Within r²SCAN, ScInN2 (space group Pmn21) is found to have a magnetization M of 0.00 μ_B/atom.

Within r²SCAN0, rhombohedral SiO₂ (space group R32, #155) is found to have a magnetization M of 0.00 μ_B/atom.